DFT results

| Compound | Space group | System | Functional | Result |
|---|---|---|---|---|
| Cs2CeCl6 | P-3m1 | holes | r2SCAN+SOC | maximum PF/τ at 300 K 11 ×10¹⁰ W/(m K² s); maximum PF/τ at 600 K 15 ×10¹⁰ W/(m K² s); maximum PF/τ at 900 K 17 ×10¹⁰ W/(m K² s) |
| trigonal CaRhRuO6 | P-31c | - | r2SCAN | centroid of the Ca-projected phonon DOS 177 1/cm; centroid of the Rh-projected phonon DOS 239 1/cm; centroid of the Ru-projected phonon DOS 239 1/cm; centroid of the O-projected phonon DOS 420 1/cm |